3C-silicon carbide, Fe replacing Si, defect density 1e20 cm-3, -1 charge state, 5 unpaired spins, electron-phonon scattering not included / PBEsol (partly with r²SCAN force constants) + T-matrix and Boltzmann transport (remark: the same calculation in r2SCAN missed its lab check on dopants that give free carriers; leaves out scattering by the defect's spin or reorientation) / mean phonon-defect scattering rate from the mass change alone (2 THz) 0.081 ns⁻¹ / mean phonon-defect scattering rate from the mass change alone (3 THz) 0.50 ns⁻¹ / mean phonon-defect scattering rate from the mass change alone (4 THz) 2.1 ns⁻¹ / mean phonon-defect scattering rate from the mass change alone (6 THz) 30 ns⁻¹ / mean phonon-defect scattering rate from the mass change alone (8 THz) 83 ns⁻¹ / mean phonon-defect scattering rate from the mass change alone (12 THz) 37 ns⁻¹